Calculated properties

Task: estimate the DFT-HSE06 result for Sn2MgO5 [Cmcm, no. 63].
Answer: smallest vertical energy difference, up to 5 eV, between the electron band and the next band near the conduction band edge in HSE06 2.04 eV

Q: What does DFT-HSE06 give for Sn2Er2O7 pyrochlore (remark: without spin-orbit coupling)?
A: The smallest vertical energy difference, up to 5 eV, between the electron band and the next band near the conduction band edge in HSE06 is 1.88 eV.

Q: What does DFT-HSE06 give for Ga3SiCN3 [Pm]?
A: The smallest vertical energy difference, up to 5 eV, between the electron band and the next band near the conduction band edge in HSE06 is 1.60 eV.

Task: estimate the DFT-HSE06 result for perovskite LuLaO3.
Answer: smallest vertical energy difference, up to 5 eV, between the electron band and the next band near the conduction band edge in HSE06 0.01 eV

Task: estimate the DFT-HSE06 result for SnHfO4 [Cmmm, no. 65].
Answer: smallest vertical energy difference, up to 5 eV, between the electron band and the next band near the conduction band edge in HSE06 2.08 eV

Task: estimate the DFT-HSE06 result for SnTi2O6 [P-31m, no. 162].
Answer: smallest vertical energy difference, up to 5 eV, between the electron band and the next band near the conduction band edge in HSE06 1.11 eV

Task: estimate the DFT-HSE06 result for PrSbO4 [P21/c, no. 14] (remark: without spin-orbit coupling).
Answer: smallest vertical energy difference, up to 5 eV, between the electron band and the next band near the conduction band edge in HSE06 1.85 eV

Task: estimate the DFT-HSE06 result for dolomite-type SrSn(BO3)2 [R-3].
Answer: smallest vertical energy difference, up to 5 eV, between the electron band and the next band near the conduction band edge in HSE06 2.60 eV

Task: estimate the DFT-HSE06 result for BaMg3GeN4 [P-1] (carriers: electrons).
Answer: smallest vertical energy difference, up to 5 eV, between the electron band and the next band near the conduction band edge in HSE06 0.16 eV

Task: estimate the DFT-HSE06 result for BeGeN2 [Pna21, no. 33].
Answer: smallest vertical energy difference, up to 5 eV, between the electron band and the next band near the conduction band edge in HSE06 1.28 eV

Q: What does DFT-HSE06 give for SrCrO4 [P21/c]?
A: The smallest vertical energy difference, up to 5 eV, between the electron band and the next band near the conduction band edge in HSE06 is 0.00 eV.

Q: What does DFT-HSE06 give for HgBe7Si8As4P12 [P1, no. 1] (carriers: electrons)?
A: The smallest vertical energy difference, up to 5 eV, between the electron band and the next band near the conduction band edge in HSE06 is 0.02 eV.

Task: estimate the DFT-HSE06 result for Pb6SnO8 [F-43m].
Answer: smallest vertical energy difference, up to 5 eV, between the electron band and the next band near the conduction band edge in HSE06 0.81 eV